Calculated properties

Ag3InGa2O6 in C2/m by HSE06 → formation energy from the elements -1.2 eV per atom